Calculated properties

CeMnCo4 in #216 by DFT (r2SCAN) => net magnetic moment μ 1.51 μB per atom
AlLaCa$_{3}$As$_{4}$ in P2$_{1}$/c by DFT (r2SCAN) => net magnetic moment μ 0.00 μB per atom
ReN$_{2}$ in C2/m by DFT (r2SCAN) => net magnetic moment μ 0.00 μB per atom
Mg$_{2}$S$_{2}$O$_{4}$ in P2$_{1}$2$_{1}$2$_{1}$ by r²SCAN+rVV10 => net magnetic moment μ 0.00 μB per atom
Na2FeRh3O7 in P63/mmc by r²SCAN+U (remark: the magnetic order is undecided) => net magnetic moment μ 0.00 μB per atom
Rb2K4CdP2Te in R-3m by DFT (r2SCAN) => net magnetic moment μ 0.00 μB per atom
Zn$_{4}$BaO$_{5}$ in Cmc2$_{1}$ by DFT (r2SCAN) => net magnetic moment μ 0.00 μB per atom
MoGa$_{3}$Zn$_{2}$O$_{8}$ in P4$_{3}$22 by DFT (r2SCAN) => net magnetic moment μ 0.00 μB per atom
SrBiNbO5 in Pnma by r²SCAN+rVV10 => net magnetic moment μ 0.00 μB per atom
RuFeCo$_{2}$S$_{5}$ in I$\bar{4}$ by r²SCAN+rVV10 => net magnetic moment μ 0.08 μB per atom
Zr2IrSn in C2/m by DFT (r2SCAN) => net magnetic moment μ 0.00 μB per atom
brannerite-type MnV2O6 in C2/m by r²SCAN+U (remark: the magnetic order is undecided) => net magnetic moment μ 0.56 μB per atom
CuBiO$_{3}$ in Fd$\bar{3}$m by r²SCAN+U => net magnetic moment μ 0.00 μB per atom
Sc$_{3}$N in P6$_{3}$/mmc by DFT (r2SCAN) => net magnetic moment μ 0.45 μB per atom
NbRuGaO$_{6}$ in P$\bar{1}$ by DFT (r2SCAN) => net magnetic moment μ 0.00 μB per atom
V2MoO5 in Cmcm by r²SCAN+U => net magnetic moment μ 0.75 μB per atom